r2SCAN+rVV10 predicts that C$_{11}$H$_{14}$CuN$_{4}$O$_{7}$ (space group P$\bar{1}$, No. 2) has a 3d orbital population per Cu atom (occupied states) of 9.3, a normalized first moment of the occupied Cu 3d projected density of states about the VBM of -2.14 eV, a 2p orbital population per C atom (occupied states) of 2.5, a normalized first moment of the occupied C 2p projected density of states about the VBM of -5.56 eV, a 2p orbital population per O atom (occupied states) of 4.9 and a normalized first moment of the occupied O 2p projected density of states about the VBM of -3.61 eV.

r²SCAN gives UAsTe (space group I4/mmm, No. 139) a U 6d contribution to N(E$_{F}$) in states per eV per U atom of 0.13, a U 5f contribution to N(E$_{F}$) in states per eV per U atom of 1.54, an As 4s contribution to N(E$_{F}$) in states per eV per As atom of 0.021, an As 4p contribution to N(E$_{F}$) in states per eV per As atom of 0.22, a Te 5s contribution to N(E$_{F}$) in states per eV per Te atom of 0.003 and a Te 5p contribution to N(E$_{F}$) in states per eV per Te atom of 0.095.